CaAl2ThO6 in Pmc21 | DFT-HSE06 | calculated lowest direct bandgap 6.62 eV | volumetric mass density 6.67 g cm⁻³ | energy relative to the most stable decomposition products 46 meV/atom
TaMg2N3 in C2/m | DFT-HSE06 | calculated lowest direct bandgap 2.57 eV | volumetric mass density 7.26 g cm⁻³ | energy relative to the most stable decomposition products -193 meV/atom
VCr2SbO8 in Imm2 | DFT-PBE | calculated lowest direct bandgap 0.32 eV
iron(II,III) oxide (Fe3O4) in Imma | r2SCAN+U+rVV10 | calculated lowest direct bandgap 0.55 eV